Calculated properties

When monoclinic PBrCl₈ (space group Cm) (element: Cl) is calculated with r2SCAN+D4, the field gradient Vzz at Cl is 57.72 10²¹ V/m², the asymmetry η of the gradient at Cl is 0.01, the quadrupole coupling of ³⁵Cl is 114.03 MHz and the quadrupole resonance frequency of ³⁵Cl is 57.02 MHz.